First-principles data

Calculations on interstitial silver (Ag_i) in ζ-Nb2O5 with r²SCAN with HSE06 band edges (remark: a further charge may be stable; a lower state may be missing) yield a most positive thermodynamically stable charge state of 5 e and a minimum stable charge state of 0.00 e.

With RPBE, we obtain for a regular Si-O bond near the interface of SiO2 on relaxed Si0.25Ge0.75(001) (2.1 Å into the amorphous SiO2 from interface 1, total charge 0, reaction: among the atoms of Si-O + H2, a step that breaks Si-O and H-H and forms Si-H and O-H) (remark: one path at one site in one model; not checked against measurements) a ΔE = E_final − E_initial of 1.82 eV.

With HSE06 hybrid DFT, we obtain for Ga_Hf near the a-HfO2/a-In3GaZn2O8 interface (0.1 Å into the amorphous In3GaZn2O8 from interface 1, at a site bonded to 6 O, Fermi level at the VBM of amorphous In3GaZn2O8, against α-Ga and hcp Hf) (remark: one site in one model; a hybrid's energy for a metal is a doubtful reference; not checked against measurements) an E_f (q = +1) of 5.24 eV, an E_f (q = 0) of 6.91 eV and an E_f (q = -1) of 7.84 eV.

Calculations on vacancy-assisted scandium migration in cubic CTi in Fm-3m, No. 225 (replacing titanium, with a titanium-site vacancy as its partner) with PBEsol on r²SCAN geometries (remark: not checked against measurements; an upper bound; a lower path may be missing; activation energies built on it missed their lab check) yield a migration barrier in all three dimensions of 6.55 eV and a highest saddle-point energy for solute jumps, relative to the most stable solute–vacancy pair of 3.99 eV.

With DFT (PBEsol), we obtain for interstitial F in zinc-blende ZnSe in F-43m (in the lowest form on its migration path) (remark: not checked against measurements) a charge-state -1 relaxation volume, Fermi level pinned to the valence band edge of 4.5 Å^3 and an Ω_rel for q = -1 with EF at the conduction-band minimum of -5.2 Å^3.

With HSE06 hybrid DFT, we obtain for silicon replacing phosphorus (SiP) in zinc-blende InP (charge 0, spin 1/2, about Cs symmetry, nucleus: In with 3 P at 2.54 to 2.56 Å and 1 Si at 2.65 Å, 2.65 Å from the atom with the most spin) (remark: sensitive to the k-mesh; rough, as it's sensitive to the k-mesh; the isotropic part lacks core polarization) a ¹¹⁵In hyperfine A-tensor eigenvalue with the smallest absolute value of 89.8 MHz, an intermediate-magnitude principal value of the ¹¹⁵In hyperfine tensor of -91.3 MHz and a largest-magnitude principal value of the ¹¹⁵In hyperfine tensor of -93.6 MHz.

With rev-vdW-DF2 on r²SCAN+rVV10 geometries, we obtain for the reaction Si-O + HCl → Si-Cl + H-O of one molecule with one Si-O bond in amorphous SiOCN containing 11 atomic percent hydrogen (modeled as Si40O40N18C10H14) (for one representative 1.62 Å Si–O bond, attacked Si coordinated by 3 O and 1 N, leaving O by 2 Si, Si–O–Si angle 120°) (remark: the same calculation in r2SCAN+rVV10 missed its lab check on reaction energies; the glass is a bond-switching model; the attacked bond doesn't fully break) a ΔEr with respect to the isolated gas molecule and the empty glass host (exothermic if < 0) of 1.45 eV.

Calculations on an O atom (neighbours Zn at 1.94 Å (which has 4 O), Ga at 2.01 Å (5 O), Zn at 2.12 Å (4 O), In at 2.33 Å (6 O); 3.14 Å from the defect) at an O vacancy (charge +2; the missing O was bonded to 2 Ga and 2 Zn; nearest metals Ga at 1.9 Å, Zn at 2.4 Å, Ga at 2.4 Å, Zn at 2.5 Å and Zn at 3.6 Å) in amorphous In-Ga-Zn-O (In:Ga:Zn = 2:1:3) with r2SCAN meta-GGA (remark: such values missed their lab check; a learned potential made the glass; includes a lasting rearrangement of the glass) yield a nuclear quadrupole coupling constant C_Q of ¹⁷O of -3.39 MHz and a ηQ of 0.59.